DFT results

r2SCAN with HSE06 band edges predicts that the Vac_{Ga} defect in magnetoplumbite-type strontium hexagallate (site 2a at 0 0 0) (remark: further charges may be stable; By its imaginary polar vibration the perfect crystal would distort at 0 K, and these numbers are for the undistorted form) has a 0–0 transition energy for electron capture starting from charge state -2 of 2.43 eV, a relaxation energy for electron capture in charge state -2 of 1.04 eV, an average vibrational quantum for electron capture by a centre of charge -2 of 59 meV, a Huang–Rhys factor (lower bound) for electron capture in the -2 charge state of 17.5, a classical barrier height E_b for radiationless electron capture at defect charge -2 of 0.47 eV and an E_em (radiative e⁻ capture, initial charge -2) of 1.40 eV.
r2SCAN+U predicts that a (010) slab of kotoite-type nickel orthoborate (O-terminated, with half a layer of B, 2 O and 3 Ni beneath) has a theoretical forbidden gap width at the crystal surface of 1.30 eV.
HSE06 gives Te vacancy in CaLaAgTe3 (P21/m) (site 2e at 0.75 0.25 1.0) (remark: further charges may be stable) a (+2/+1) thermodynamic transition level above the valence band edge of 0.60 eV, a (+2/+1) thermodynamic transition level below the conduction band edge of 0.65 eV, a (+1/0) thermodynamic transition level above the valence band edge of 0.68 eV and a donor ionization energy (+1/0) of 0.57 eV.
r2SCAN predicts that a (10-10) slab of Gd2Tl (P63/mmc, no. 194) (terminated by half a layer of Gd, with GdTl beneath) has an E_surf of 1.0 J/m².
r2SCAN with HSE06 band edges predicts that the Te_{As} defect in Ca5Ga2As6 (Pbam, no. 55) (site 4h at 0.16 0.1 0.5, in the growth that favours it most) has a charge-state +1 formation energy (E_F at the VB maximum) of 0.68 eV, a charge-state 0 formation energy (E_F at the VB maximum) of 1.20 eV and a charge-state -1 formation energy (E_F at the VB maximum) of 1.77 eV.
r2SCAN predicts that the (100) surface of Pt3Al (Pm-3m) (ending in PtAl over 2 Pt) has a vacuum work function of 5.0 eV.
r2SCAN predicts that the (001) surface of Co5Al6 (Immm) (ending in Co over CoAl2) has a vacuum work function of 4.6 eV.
r2SCAN+rVV10 with HSE06 band edges gives the Tl_{Pb} defect in massicot (lead monoxide) an acceptor ionization energy (0/-1) of 0.94 eV and a (0/-1) thermodynamic transition level below the conduction band edge of 2.02 eV.
r2SCAN predicts that the (10-2) surface of BaTeO4 (P21/c) (ending in BaO over O, from the bulk band edges) has an EA of 2.5 eV.
r2SCAN+rVV10 gives a (01-12) slab of La8Bi4SbTe3 (R-3m, no. 166) (La4Bi2Te2-terminated, with La4Bi2SbTe beneath) a vacuum work function of 3.0 eV.
HSE06 gives titanium diffusing interstitially in bulk 2H-tungsten disulphide (P63/mmc, no. 194) (doubly positive, unpaired electrons: 2) (remark: r2SCAN's barrier changed by -0.15 eV from the smaller supercell to the larger, so it may not be converged in the cell's size) a migration energy barrier E_m parallel to the (0 0 1) plane of 0.99 eV.
r2SCAN+rVV10 with HSE06 band edges gives N vacancy in C18H18Br2N2 (P21/c) (remark: Its formation energy is below zero at every Fermi level, so either the crystal takes up this defect in bulk, or a competing phase that would limit it isn't listed) a 0–0 transition energy for electron capture starting from charge state +1 of 3.14 eV, a relaxation energy for electron capture in charge state +1 of 0.39 eV, an average vibrational quantum for electron capture by a centre of charge +1 of 51 meV, a classical barrier height E_b for radiationless electron capture at defect charge +1 of 4.90 eV, an E_em (radiative e⁻ capture, initial charge +1) of 2.76 eV and a full width at half maximum of the emission band at room temperature for electron capture at charge +1 of 0.38 eV.
r2SCAN+U gives Ca4Mn2O7 (Cmce, no. 64) a theoretical energy band gap of 2.3 eV.
r2SCAN+U gives a random alloy of LuxY1−xVO3 (x = 0.625) (Pnma, no. 62) a mean magnitude of m_s(V) inside atomic spheres of 1.52 μ_B.
r2SCAN predicts that a (11-20) slab of CsAuF6 (cesium hexafluoroaurate) (R-3, no. 148) (F-terminated, with F and F beneath) has a filled surface-state position with respect to the VB maximum of 0.11 eV and an isotropic surface stress f (tensile positive) of 0.1 N/m.
r2SCAN+rVV10 with HSE06 band edges gives the H_{i} defect in SiAsTe3 (R-3, no. 148) (in the growth that favours it most) a formation energy with the Fermi level at midgap of 1.15 eV.
r2SCAN predicts that a (20-1) slab of Y2Si9B36C (Cm, no. 8) (terminated by half a layer of Y, with Si3B3C beneath, from the bulk band edges) has an ionization energy of 4.8 eV.
r2SCAN with HSE06 band edges predicts that the Ho_{Zr} defect in scheelite-type zirconium germanate (remark: further charges may be stable) has a full width at half maximum of the emission band at room temperature for electron capture at charge 0 of 0.66 eV.
r2SCAN predicts that the (10-11) surface of Ti2PdC (P63/mmc) (ending in Ti over C and, on the other side, ending in Pd over Ti and C) has an average surface energy of the two slab faces of 2.06 J/m² and a mean tensile surface stress τ (in-plane average) of 1.1 N/m.
r2SCAN+rVV10 with HSE06 band edges gives the Co_{V} defect in alpha-vanadium(V) oxide (remark: further charges may be stable) a no. of unpaired e⁻ (charge +4) of 2, a no. of unpaired e⁻ (charge +3) of 1, a no. of unpaired e⁻ (charge +2) of 2, a no. of unpaired e⁻ (charge 0) of 2 and a no. of unpaired e⁻ (charge -1) of 5.
r2SCAN predicts that a self-trapped electron in Ag3PSe4 (Pmn21, no. 31) (remark: no self-trapped carrier was found) has an energy gain upon self-trapping of 0.00 eV.
r2SCAN predicts that a (010) slab of Zr3NiO (Cmcm, no. 63) (terminated by half a layer of O, with Zr beneath) has an E_surf of 1.6 J/m².
r2SCAN gives a (0001) slab of MgZr2 (R-3m, no. 166) (terminated by half a layer of Mg, with Zr beneath) an E_surf of 1.3 J/m².
r2SCAN with HSE06 band edges predicts that the Y_{As} defect in zircon-type yttrium arsenate has a 0–0 transition energy for electron capture starting from charge state -1 of 3.33 eV, a relaxation energy for electron capture in charge state -1 of 1.12 eV, an average vibrational quantum for electron capture by a centre of charge -1 of 46 meV, a Huang–Rhys factor (lower bound) for electron capture in the -1 charge state of 24.4, a classical barrier height E_b for radiationless electron capture at defect charge -1 of 1.09 eV and an E_em (radiative e⁻ capture, initial charge -1) of 2.21 eV.